MACE-MPA-0 (machine-learned potential) gives MnInNO [Pmc21] (remark: not the ground state) an incompressibility of 100 GPa. BEEF-vdW predicts that ZrY₂P₃ [I4/mmm] has a formation energy of -1.53 eV atom⁻¹. r2SCAN meta-GGA predicts that Zn₂CdMgS₄ [Cm] (+0.8% biaxial strain in the (001) plane) has a frequency of the lowest Γ-point optical mode (negative values denote imaginary frequencies) of 58.32 cm^-1, a mean electronic dielectric constant ε_∞ of 4.986 and a zero-frequency electronic refractive index (directional average) of 2.233. DFT (PBEsol) gives Sn₃In₅Ni₄ [P-43m] a highest phonon frequency at q = 0 for the cell used in the calculation of 199.9 cm^-1, a Poisson's ratio ν_H in the Hill approximation of 0.304, a longitudinal sound speed in the polycrystalline material of 4.295 km s⁻¹, a v_t (polycrystal) of 2.278 km s⁻¹ and a Θ_D (elastic) of 283.0 K.